formula  symmetry  theory  remark  Cs2CdCl4–Cs2CdF4 mixing energy (I4/mmm endmembers as reference) [meV per atom]
Cs2CdClF3  Immm  PBE+D3(BJ)  doubtful: the cell and its end members may not have kept one structure  94.20